1. clean (111) facet of Cu, reaction Hf(NEtMe)4 → C12H31HfN4* + H* (by C-H scission; Hf(NEtMe)4 = tetrakis(ethylmethylamido)hafnium) at a full inhibitor layer of acetic acid (bound by AcOH → C2H3O2* + ½ H2; 6.7 per nm²), less one molecule per cell,, 1.48 nm² periodic slab, gas held at 10 Pa: transition-state theory on optB88-vdW//r2SCAN+rVV10 (remark: not checked against measurements; a product has no bond to the surface, and might desorb; an unconfirmed saddle; the inhibitors move aside, over an unknown barrier; with estimated vibrations) log10 of the reverse rate constant in s⁻¹ at 250 °C 5.7
2. gas-phase ion-pair formation e⁻ + ZrMe → Zr⁺ + CH3⁻ + e⁻: CCSD(T)//ωB97X-D3(BJ) (remark: not checked against measurements; a ground state's spin is unsure; spin-contaminated; an atom's spin-orbit lowering may be too small) thermochemical threshold Eth(0 K) 9.14 eV
3. homogeneous gas reaction SiH4 + H → SiH3 + H2 (abstraction by H): ωB97M-V//ωB97X-D3(BJ) ΔHr(T = 298 K) -44.1 kJ mol⁻¹, molar Gibbs energy change on reaction at 100 °C and a pressure of 1 bar -54.7 kJ mol⁻¹, molar Gibbs energy change on reaction at 200 °C and a pressure of 1 bar -57.7 kJ mol⁻¹, molar Gibbs energy change on reaction at 300 °C and a pressure of 1 bar -60.7 kJ mol⁻¹, molar Gibbs energy change on reaction at 400 °C and a pressure of 1 bar -63.6 kJ mol⁻¹
4. 4H-SiC, substitutional vanadium on the carbon site, 4H polytype, C k site, charge state +3, off-site V resembling an interstitial-vacancy pair, free-carrier scattering neglected, defect concentration 1×10²⁰ cm⁻³, directionally averaged: PBEsol (partly with r2SCAN force constants) + T-matrix and Boltzmann transport (remark: the same calculation in r2SCAN missed its lab check on dopants that give free carriers; the defect's scattering is probably a little low; from a small supercell, whose images affect the defect strongly) thermal conductivity (lattice part, 200 K) 211 W/mK, thermal conductivity (lattice part, 400 K) 98.0 W/mK, thermal conductivity (lattice part, 600 K) 69.8 W/mK
5. gas-phase reaction WCl5(thf) → WCl5 + THF, thf: tetrahydrofuran: a collision-limit estimate on CCSD(T)//PBE0-D3(BJ) (remark: not checked against measurements; spin-orbit coupling is treated only roughly) log10 of the upper-bound first-order rate constant (s⁻¹) in the high-pressure limit at 200 °C 7.9, log10 of the upper-bound first-order rate constant (s⁻¹) in the high-pressure limit at 300 °C 9.7, log10 of the upper-bound first-order rate constant (s⁻¹) in the high-pressure limit at 400 °C 11.0
6. amorphous oxide with a metal composition of In:Ga:Zn = 1:3:6, O atom (bonded to 1 In and 2 Zn at 1.95 to 2.03 Å), pristine, quenched model 4: r2SCAN with semicore states (remark: such values missed their lab check; a learned potential made the glass) oxygen-17 quadrupolar coupling C_Q 6.02 MHz
7. SiMe2(NMe2)2 adsorbed on bare AlN(10-10), coverage 1.08 per nm², reacted: split into SiC4H12N (on Al and N) and C2H6N (on Al), 1 Si-N bond opened: r2SCAN+rVV10 (remark: not checked against measurements; other products may be lower) reaction energy for chemisorption from the gas, with reaction at the surface (negative = exothermic) -4.04 eV
8. low-density amorphous structure of InGaZnO4 at 4.75 grams per cubic centimetre, In atom (bonded to 4 O; 3.74 Å from the defect) at an O vacancy holding one H (charge -1; as H on metal; the missing O was bonded to 1 Ga and 3 Zn; nearest metals Ga at 1.7 Å, Zn at 1.8 Å, Zn at 2.1 Å, Ga at 3.7 Å and In at 3.7 Å): r2SCAN meta-GGA (remark: such values missed their lab check, which had only other elements; a learned potential made the glass; it may ionize in a larger cell; metals trap two of the electrons, and in HSE06 such forms are almost never as stable as charge +1) indium-115 quadrupolar coupling C_Q -179 MHz, electric field gradient asymmetry parameter 0.47
9. HBr/anatase-TiO2(101) (coverage 2.6 nm⁻², clean starting surface), 1.16 nm² supercell: RPBE//r2SCAN+rVV10 E_vac(modified) − E_vac(unmodified), each relative to the potential deep in the slab 0.64 eV
10. wurtzite ZnO containing 25 at.% beryllium relative to total cations, (0001) thin film under +1% biaxial strain, one quasirandom Zn36Be12O48 supercell: r2SCAN+rVV10 V/N_cation 20.77 Å^3, ratio of the c to the a lattice parameter 1.580, average internal cell parameter u, in units of c 0.3845, average in-plane stress (positive = tensile, negative = compressive) 2.6 GPa
11. uncovered (110) face of tungsten, Co atom (in C6H5CoO; bonded to 6 C, and to 3 W of the surface) of reacted CoCp(CO)2 (split into C6H5CoO (on W) and CO (on W)), areal coverage of 0.88 per square nanometer: r2SCAN+rVV10 (remark: other products may be lower) minimum Co–C bond length 1.95 Å, d_max(Co–C) 2.09 Å, shortest Co–W_surf bond distance 2.42 Å, largest Co(adsorbate)–W(surface) bond distance 3.19 Å, perpendicular height above the outermost heavy atom of the adsorbate-free substrate 1.9 Å
12. the reaction AlH(CH3)2* → Al(CH3)2* + H* on Al-terminated θ-CuAl2(001) precovered with 6.8 CH3 per nm², 1.46 nm² cell: r2SCAN+rVV10//rev-vdW-DF2 (remark: the same calculation in rev-vdW-DF2 missed its lab check on clean surfaces' barriers; the barrier may be too high, as the path starts above the reactants' lowest state; the surface itself rearranges; the layer rearranges into a higher form than its reference, and a lower one may exist) TS energy vs. gas-phase reactant -0.51 eV, transition-state destabilization relative to the clean surface, both energies referenced to the gas (positive = less stable) 0.58 eV
13. polar Pca2₁ ZrO2 with cation-site fractions of 6.25% La and 6.25% Nb, fully relaxed at zero stress, one Zr28La2Nb2O64 special quasirandom structure, uniform switching path that exchanges the polar and spacer layers: r2SCAN+rVV10 (remark: this method missed its lab check; real films switch at far lower fields) forward intrinsic coercive field (maximum-slope estimate from the switching path) 6.7 MV/cm, intrinsic coercive field from max. dE/dP along the path, backward switching 8.1 MV/cm
14. oxygen vacancy near the a-HfO2/a-InGaZn4O7 interface, 0.1 Å deep in the a-InGaZn4O7 layer measured from interface 2, bonded to 2 Hf and 1 Zn: TASK (remark: one site in one model; shallow levels aren't counted; a lower structure may be missing) charge state stable throughout the band gap of amorphous InGaZn4O7 2 e
15. amorphous Al2O3 with 7.2 OH/nm², reaction [C4H9O3P]H* + MoF6 → [C4H9O3P]MoF5* + HF at a full inhibitor layer of butylphosphonic acid (bound by BuPO3H2 + OH* → PC4H10O3* + H2O; 5.4 per nm²), less one molecule per cell,, surface cell area 1.11 nm²: rev-vdW-DF2//r2SCAN+rVV10 (remark: not checked against measurements; one patch of a glass that a learned potential made; the reference layer relaxed to a lower form; the slab has a lower form) reaction energy including product desorption, relative to the separated reactants -0.38 eV
16. near-interface O dangling bond bonded to two Hf for a-HfO2 on 1L-WSe2, 1.2 Å into the amorphous HfO2 from interface 2, total charge 0, reaction: O-H → bare O + H on a nearby anion: r2SCAN+rVV10 (remark: one path at one site in one model; not checked against measurements) forward barrier height 0.41 eV, activation energy for the reverse reaction, Ea,r 0.20 eV, reaction energy 0.22 eV
17. amorphous Ga2O3, Ga atom (neighbours O at 1.81, 1.87, 1.90, 1.97 and 2.21 Å; nearest metal Ga at 2.81 Å; 4.44 Å from the defect) at an O vacancy (charge +1; the missing O was bonded to 3 Ga; nearest metals Ga at 1.7 Å, Ga at 2.3 Å, Ga at 3.1 Å, Ga at 3.3 Å and Ga at 3.6 Å): LAK on r2SCAN geometries (remark: a learned potential made the glass; this form is never the stable one in HSE06) l = 0 component of the spin population in the atom's PAW augmentation sphere 0.003 electrons, p-electron spin moment of the atom within its PAW sphere -0.001 electrons, on-site d spin population (PAW sphere) 0.002 electrons
18. bare (-111) surface of monoclinic HfO2, surface Hf atom (bonded to 6 O, and to F of the adsorbate; 1.1 Å below the adsorbate-free surface's top heavy atom) beside intact adsorbed hexafluoroacetylacetone (enol), areal coverage of 0.76 per square nanometer: HSE06 ΔSCF on r2SCAN+rVV10 geometries (remark: its lab check passed, but had no case like this; at best metastable, as a reacted form is lower; less sure for a transition metal in a compound) Hf 4f7/2 core-level shift with respect to the substrate line 0.18 eV
19. reaction Al(Me-amd)* → Al* + Me-amd* on Ir(111), Me-amd: N,N'-dimethylacetamidinate: r2SCAN+rVV10//rev-vdW-DF2 (remark: this method puts whole depositions too far uphill) energy change of the surface reaction, each species adsorbed on its own 0.34 eV
20. gaseous SiOCl2⁻, doublet, anion of: dichlorooxosilicon: ωB97X-D3(BJ) harmonic normal-mode frequency no. 1 of 6 counted from the lowest 162 cm-1, harmonic normal-mode frequency no. 2 of 6 counted from the lowest 229 cm-1, harmonic normal-mode frequency no. 3 of 6 counted from the lowest 290 cm-1, harmonic normal-mode frequency no. 4 of 6 counted from the lowest 428 cm-1, harmonic normal-mode frequency no. 5 of 6 counted from the lowest 445 cm-1, harmonic normal-mode frequency no. 6 of 6 counted from the lowest 1142 cm-1
21. gaseous Sc(SH)3, name: tris(sulfanyl)scandium: ωB97M-V//ωB97X-D3(BJ) cation relaxation energy (E_relaxed − E_neutral geometry) -1.01 eV, ΔE for anion relaxation from the neutral equilibrium structure -0.31 eV
22. gas-phase reaction GeF4 + H2S → GeF3(SH) + HF: CCSD(T)//PBE0-D3(BJ) (remark: not checked against measurements) 298 K reaction enthalpy 1.2 kJ mol⁻¹
23. cleavage of the YBr2–Br bond in gas-phase YBr3: CCSD(T)//ωB97X-D3(BJ) (remark: not checked against measurements) bond dissociation energy (BDE) at 0 K 4.65 eV
24. cubic diamond (C), Se_C defect, ground-state configuration in each charge state: HSE06 hybrid DFT diagonal component of the isotropic elastic dipole tensor, P11 = P22 = P33 (charge state +2, EF at VBM, positive for lattice expansion) 32.9 eV
25. amorphous oxide with a metal composition of In:Ga:Zn = 3:2:1, O atom (neighbours Ga at 1.89 Å (which has 4 O), Zn at 2.12 Å (4 O), In at 2.12 Å (5 O), In at 2.20 Å (5 O); 2.66 Å from the defect) at interstitial H (charge 0; as H on metal; nearest metals Zn at 1.7 Å, Ga at 2.5 Å, In at 2.8 Å, Ga at 2.9 Å and In at 2.9 Å): LAK on r2SCAN geometries (remark: a learned potential made the glass; this form is never the stable one in HSE06) l = 0 component of the spin population in the atom's PAW augmentation sphere 0.002 electrons, p-electron spin moment of the atom within its PAW sphere 0.042 electrons
26. Al replacing Si at the (114)[1-10] STGB in C11b WSi2, preferred segregation site, areal solute density 1/0.82 nm⁻²: r2SCAN meta-GGA shortest Al-Si distance from the solute 2.54 Å, shortest Al-W distance from the solute 2.64 Å, q_Bader of the Al solute 2.07 e, Voronoi cell volume of the Al solute 13.7 Å^3
27. Ru (P6_3/mmc, No. 194), (0001) cleavage with Sc replacing Ru atoms at the fracture plane, Sc coverage 3.95 atoms nm⁻² or 1 per 4 primitive 1×1 cells, no net cell charge, cleavage through a 2.13 Å interlayer gap: r2SCAN meta-GGA cohesive stress at a rigid separation of 2.2 Å 7.59 GPa
28. H at the coincidence interface of Cu(111) with C-terminated 3C-SiC(-1-1-1), one solute atom per 0.72 nm², matched at 13:9 surface cells, rotated by 13.9°, SiC strained by -1.4% and -1.4%: DFT (PBEsol) (remark: not checked against measurements; an idealized interface, with no sites tried inside the SiC) E_seg,min (from a bulk Cu interstitial site, negative if bound) -0.20 eV
29. sinoite (Si2N2O), V_Si defect, N↑ − N↓ equivalent to 0 μB at q = 0 and 1 μB at q = -1, higher-lying local minimum at q = -1: DD-r2SCAN (remark: one charge is never the lowest (negative U); such values missed their lab check) emission linewidth at 0 K for electron capture by the 0 charge state 0.77 eV, luminescence band width at 0 K for capture of a hole by the defect with charge -1 0.75 eV
30. reaction TiI4* + Si* → TiI3* + SiI* on Si/Ti-terminated C54-TiSi2(131) (axes a < b < c): RPBE//rev-vdW-DF2 (remark: this method puts whole depositions too far uphill; the surface itself rearranges) energy change of the surface reaction, each species adsorbed on its own 0.44 eV
31. the gas-phase dissociative electron attachment e⁻ + GeH2Me2 → GeH2Me⁻ + CH3: ωB97M-V//ωB97X-D3(BJ) (remark: not checked against measurements) thermochemical threshold Eth(0 K) 1.95 eV
32. gas-phase reaction TiF4(OMe2) → TiF4 + Me2O: a collision-limit estimate on PBE0-D3(BJ) (remark: not checked against measurements; at the collision or kT/h limit) log10 of the upper-bound first-order rate constant (s⁻¹) in the high-pressure limit at 400 °C 13.1